DFT results

compound  symmetry  method  result
Sc<sub>4</sub>Ag<sub>2</sub>ZnGa  R-3m, no. 166  r2SCAN  bulk resistivity times mean free path along the axis where the product is largest 14.2 ×10⁻¹⁶ Ω m²
Np<sub>2</sub>Be<sub>4</sub>AlSi<sub>3</sub>  P-4m2, no. 115  r2SCAN  bulk resistivity times mean free path along the axis where the product is largest 37.8 ×10⁻¹⁶ Ω m²; spin polarization of the current -19 %
Ti<sub>6</sub>Zn<sub>5</sub>Al  Cmmm, no. 65  r2SCAN  bulk resistivity times mean free path along the axis where the product is largest 20.9 ×10⁻¹⁶ Ω m²
La<sub>2</sub>N  P-3m1, no. 164  r2SCAN+rVV10  bulk resistivity times mean free path along the axis where the product is largest 34.2 ×10⁻¹⁶ Ω m²
ordered CaMg<sub>0.75</sub>Zn<sub>0.25</sub>  P4/mmm, no. 123  r2SCAN  bulk resistivity times mean free path along the axis where the product is largest 12.9 ×10⁻¹⁶ Ω m²
Sc<sub>4</sub>C<sub>2</sub>Sb  Cmcm, no. 63  r2SCAN  bulk resistivity times mean free path along the axis where the product is largest 143 ×10⁻¹⁶ Ω m²
Ni<sub>15</sub>PdZn<sub>4</sub>  P4/mmm, no. 123  r2SCAN  bulk resistivity times mean free path along the axis where the product is largest 15.3 ×10⁻¹⁶ Ω m²; spin polarization of the current 44 %
CaNi<sub>5</sub>  P6/mmm, no. 191  r2SCAN  bulk resistivity times mean free path along the axis where the product is largest 11.8 ×10⁻¹⁶ Ω m²; spin polarization of the current 17 %
BaAg<sub>5</sub>Se<sub>4</sub>  Immm, no. 71  r2SCAN+rVV10  bulk resistivity times mean free path along the axis where the product is largest 293 ×10⁻¹⁶ Ω m²
Sc<sub>3</sub>WFe<sub>8</sub>  R3m, no. 160  r2SCAN  bulk resistivity times mean free path along the axis where the product is largest 26.5 ×10⁻¹⁶ Ω m²; spin polarization of the current -13 %
HfRhSn  P-62m, no. 189  r2SCAN  bulk resistivity times mean free path along the axis where the product is largest 317 ×10⁻¹⁶ Ω m²
Y<sub>2</sub>Ni<sub>3</sub>PtP<sub>4</sub>  P-4m2, no. 115  r2SCAN  bulk resistivity times mean free path along the axis where the product is largest 31.0 ×10⁻¹⁶ Ω m²
Ag<sub>2</sub>AlTe<sub>3</sub>  Cc, no. 9  r2SCAN+rVV10  bulk resistivity times mean free path along the axis where the product is largest 48.5 ×10⁻¹⁶ Ω m²
ordered Ba<sub>0.5</sub>Ca<sub>0.5</sub>Mg  P4/mmm, no. 123  r2SCAN  bulk resistivity times mean free path along the axis where the product is largest 20.7 ×10⁻¹⁶ Ω m²
Tl<sub>4</sub>TeSe<sub>2</sub>  Cmcm, no. 63  r2SCAN+rVV10  bulk resistivity times mean free path along the axis where the product is largest 252 ×10⁻¹⁶ Ω m²
LaRh<sub>4</sub>Sn<sub>6</sub>  I-42m, no. 121  r2SCAN  bulk resistivity times mean free path along the axis where the product is largest 54.5 ×10⁻¹⁶ Ω m²